Zr(cyclo[CCHCHCHCH])Cp adsorbed on Si-terminated ZrSi2(021) (axes c < a < b) was studied in optB88-vdW//rev-vdW-DF2 (remark: the same calculation in rev-vdW-DF2 missed its lab check), where its formation energy, ΔE_form, using solid Zr, CH₄ gas and H₂ gas as references equals 7.27 eV.